Crystal, Space group, Case, Functional, Remark, Result
MoP2(100) surface, #36, film thickness 7.8 Å, DFT-PBEsol, -, work function 4.38 eV
BiAgSr(11-20) surface, #166, film thickness 10.0 Å, DFT-r2SCAN, doubtful: it includes the strain energy of another functional's geometry, surface energy per unit area 0.59 J/m²
Ca2Sr2S3O, #44, -, LMBJ, -, direction-averaged hole mass mh (harmonic mean) 0.969 m_e
PtHfSi, #62, "gallium incorporated on the silicon sublattice, 1 out of 8", MACE-MPA-0 (machine-learned potential), -, ΔE_sub 0.64 eV
MnSc2Mg, #123, -, DFT-PBEsol, -, a-axis length 3.153 Å; lattice parameter c 7.745 Å
Mo2MnCr2Fe, C2/m, -, DFT-HSE06, -, mean density of states in a window of roughly ±0.4 eV centred on EF 0.781 states/eV per atom
VHf3Te8, #166, "freestanding sheet, number of layers: 1", r2SCAN+D3(BJ), -, calculated band gap 0.00 eV
β-MoSi2, P6222, "Cd substituting for Si, 1 in 18", DFT-PBEsol, -, ΔE_sub 2.31 eV
Ga5PtSc3, #189, -, DFT-HSE06, -, calculated band gap 0.00 eV
CdNaPS4, #82, -, DFT-r2SCAN, doubtful: it includes the strain energy of another functional's geometry, ΔEf -0.73 eV per atom
Cd3STe2(010) surface, #44, film thickness 13.3 Å, SCAN, -, ionization potential (IP) 5.53 eV
InPt3Sr2Ge4, #115, -, DFT-HSE06, -, mean density of states in a window of roughly ±0.4 eV centred on EF 0.336 states/eV per atom
ZrHf2N, #52, "neutral native zirconium interstitial, simulation box of 32 atoms", DFT-r2SCAN, -, max. displacement of host atoms 0.461 Å
In2Ga3Al3N8, R3m, -, AM05, -, calculated widest band gap in the vicinity of the Fermi level 1.304 eV; calculated gap between the highest occupied and lowest unoccupied levels 1.304 eV
Zr3Sc2CaN6, #2, "bismuth incorporated on the zirconium sublattice (site 2 of 2), 1 out of 9", r2SCAN+D3(BJ)-ATM, -, mean density of states in a window of roughly ±0.4 eV centred on EF 0.187 states/eV per atom
TlI3, Pnma, "(010) surface, 15.5 Å film", DFT-PBEsol, -, ionization potential (IP) 5.92 eV
Ba6PdN, C2/m, "neutral H interstitial, 32-atom cell", DFT-HSE06, -, mean density of states in a window of roughly ±0.4 eV centred on EF 0.764 states/eV per atom
Ni6Pt2Fe(001) surface, #12, film thickness 7.2 Å, DFT-r2SCAN, -, work function 4.82 eV
GaAu2BaSi(100) surface, #129, film thickness 4.5 Å, r2SCAN+SOC, doubtful, work function 2.86 eV
ZrNi2Al5, C2/m, -, DFT-PBEsol, -, mean density of states in a window of roughly ±0.4 eV centred on EF 0.302 states/eV per atom
Mo3B2, #127, "arsenic incorporated on the molybdenum sublattice (6-fold site), 1 out of 18", DFT-HSE06, -, ΔE_sub 3.45 eV
NiRhScY, #216, "niobium incorporated on the scandium sublattice, 1 out of 8", DFT-r2SCAN, -, ΔE_sub 1.47 eV
Nb2FeGa3, P63/mmc, -, DFT-PBEsol, -, mean atomic volume 14.3 Å^3/atom
TiHf2Ge2, #127, "neutral interstitial nitrogen atom, pure-element reservoirs, 30-atom supercell", PET-MAD-S 1.6 (machine-learned potential), -, E_form -2.81 eV
Al2ZnPdSc4, #166, "neutral zinc antisite on the scandium site (next to 4 Al, 1 Pd and 3 Zn), simulation box of 32 atoms", r2SCAN+D3(BJ), -, mean density of states in a window of roughly ±0.4 eV centred on EF 0.583 states/eV per atom
Zn4HgSeTe4(010) surface, #8, film thickness 8.6 Å, HISS, -, calculated lowest direct band-gap energy E_dir 2.645 eV
Ga3RuSc3Ge2, #157, -, rev-vdW-DF2, -, mean density of states in a window of roughly ±0.4 eV centred on EF 0.343 states/eV per atom
Zr3Hf3C2N4, #156, "neutral zirconium monovacancy (site 1 of 3), pure-element reservoirs, 36-atom supercell", DFT-r2SCAN, -, E_form 5.16 eV
Fr4TeO5, #79, "vanadium incorporated on the tellurium sublattice, 1 out of 4", DD-RSH-CAM, doubtful: the cell's symmetry or starting geometry may have kept it from a lower structure, calculated widest band gap in the vicinity of the Fermi level 2.603 eV; calculated gap between the highest occupied and lowest unoccupied levels 2.603 eV; largest on-site spin moment 0.335 μ_B
CsI2Br, #62, -, DFT-r2SCAN, -, mean atomic volume 45.5 Å^3/atom
Bi2Na5Cs, #156, -, DFT-r2SCAN, -, elastic stiffness coefficient c44 4.19 GPa; ν_VRH 0.262; longitudinal sound speed in the polycrystalline material 2.475 km/s; shear sound speed (polycrystalline) 1.405 km/s; Debye temperature derived from elastic moduli 139.0 K
Ni3Mn2Ge, #166, "aluminum incorporated on the germanium sublattice, 1 out of 4", DFT-r2SCAN, -, mean density of states in a window of roughly ±0.4 eV centred on EF 0.534 states/eV per atom; spin polarisation near the Fermi level -21.09 %; cell spin magnetic moment 35.77 μ_B; largest on-site spin moment 4.013 μ_B